crystal & system & theory & remark & G(products) − G(reactants) at 25 °C [kJ mol⁻¹] \\
\hline
the aqueous reaction Si(CH3)3(OSiH3) + H3PO4 → Si(CH3)3(OP(O)(OH)2) + SiH3(OH) & undissociated molecules at 1 mol/L in pure water, no explicit solvent & PBE0-D3(BJ)/SMD//B3LYP-D4 & checked against only a few measurements & -2.0 \\